crystal  symmetry  system  method  result
TaRuO4  Cmmm  -  CHGNet 0.3.0 (machine-learned potential)  lowest optical phonon at the zone centre (negative if imaginary) -89.09 cm⁻¹
ZrTiCu2  Cm  +1% uniaxial strain along [001]  PBEsol  density of states within about 0.4 eV of the Fermi level 1.013 states/eV per atom; largest spin moment on one atom 0.000 μB; energy relative to the unstrained cell -0.885 meV/atom; uniaxial stress, positive in tension -0.121 GPa
realgar (AsS)  P21/c, monoclinic  +5.4% shear strain between [010] and [001]  rev-vdW-DF2  mean electron mass 0.75 electron masses
BaPt5  P6/mmm, hexagonal  +0.75% biaxial strain in the (0001) plane  SevenNet-0 (machine-learned potential)  volume 20.1 Å³ per atom